Calculated properties

solid C6H18SSi2 (SMILES C[Si](C)(C)S[Si](C)(C)C), molecular crystal, space group C2/c, 2 formula units per primitive cell | rev-vdW-DF2 | mass density 1.089 g/cm^3 | lattice repeat distance along the unique axis 5.631 Å | wavenumber of the lowest-lying optical phonon at the Brillouin zone center 34 cm^-1